DFT results

Sr₂PbTe₃ [Immm, #71]; HSE06; calculated minimum vertical gap between the valence and conduction bands 2.20 eV
NiCr₂S₄ [C2/m, #12]; HSE06; calculated minimum vertical gap between the valence and conduction bands 1.64 eV